Sn₃GeS₄Se₄, neutral selenium vacancy (site 1 of 4) in a sheet, 36-atom cell, chemical potentials of the pure elements by SCAN+rVV10 (remark: doubtful: it includes the strain energy of another functional's geometry) -> formation energy 1.10 eV
YSc₅Ga₂N₈ [Cm, no. 8], neutral gallium vacancy (5-fold site), 48-atom cell, chemical potentials of the pure elements by r²SCAN+D3(BJ)+SOC -> formation energy 5.65 eV
CrPd₅Te [P4/mmm, no. 123], neutral tellurium vacancy, 28-atom cell, chemical potentials of the pure elements by r²SCAN (remark: not the ground state) -> formation energy 2.71 eV
Ca₉Bi₃N₂ [P3̄m1, no. 164], neutral nitrogen vacancy, 28-atom cell, chemical potentials of the pure elements by r²SCAN+SOC (remark: doubtful: it includes the strain energy of another functional's geometry) -> formation energy 4.23 eV
Sc₄IrAl₃ [Pmmm, no. 47], neutral aluminum vacancy (next to 6 Al and 8 Sc), 32-atom cell, chemical potentials of the pure elements by HSE06 (remark: doubtful: it includes the strain energy of another functional's geometry) -> formation energy 1.80 eV
Ge7SSe2Te4 [Cm], neutral Se-on-Te antisite (site 3 of 4), 42-atom cell, from the pure elements by r²SCAN+SOC (remark: doubtful: it includes the strain energy of another functional's geometry) -> formation energy -0.27 eV
Rb₂LiLuCl₆ [Fm3̄m, no. 225], neutral lithium vacancy, 40-atom cell, chemical potentials of the pure elements by HSE06 (remark: doubtful: it includes the strain energy of another functional's geometry) -> formation energy 5.63 eV
CoPtNi₂Al₄ [I4/mmm, no. 139], neutral cobalt antisite on the platinum site, 32-atom cell, chemical potentials of the pure elements by LDA (remark: doubtful: it includes the strain energy of another functional's geometry) -> formation energy 0.66 eV
SnGeO₂ [P4/nmm, no. 129], neutral tin interstitial, 32-atom cell, chemical potentials of the pure elements by PET-OMat-S (machine-learned potential) (remark: doubtful: it includes the strain energy of another functional's geometry) -> formation energy 5.11 eV
Pd₂SnTe₃Se₃ [Cm, no. 8], neutral palladium antisite on the selenium site (next to 3 Pd), 27-atom cell, chemical potentials of the pure elements by SOGGA (remark: doubtful: it includes the strain energy of another functional's geometry) -> formation energy 0.34 eV
In₅Ga₃As₈ [P3m1, no. 156], neutral arsenic vacancy (next to 4 In), 32-atom cell, chemical potentials of the pure elements by SevenNet-l3i5+D3(BJ) (machine-learned potential) -> formation energy 1.61 eV
Au₄InBiSb₂ [I4/mmm, no. 139], neutral indium antisite on the bismuth site, 32-atom cell, chemical potentials of the pure elements by GGA-PBEsol -> formation energy -0.28 eV
Ca₆RuO₈ [I4/mmm, no. 139], neutral interstitial hydrogen, 30-atom cell, chemical potentials of the pure elements by r²SCAN (remark: doubtful: the reference from which the result counts may be unsound) -> formation energy 0.10 eV
Hf₂Ti₂Al₃ [Cmmm, no. 65], neutral hafnium antisite on the titanium site, 28-atom cell, chemical potentials of the pure elements by mBEEF (remark: doubtful: it includes the strain energy of another functional's geometry) -> formation energy -0.03 eV
NbGeTe₄, neutral germanium vacancy in a sheet, 36-atom cell, chemical potentials of the pure elements by PET-OMat-S (machine-learned potential) -> formation energy 0.63 eV
Ga₈N₃P₃Sb₂ [Pm, no. 6], neutral gallium vacancy (site 2 of 8), 32-atom cell, chemical potentials of the pure elements by WC (remark: doubtful: it includes the strain energy of another functional's geometry) -> formation energy 2.31 eV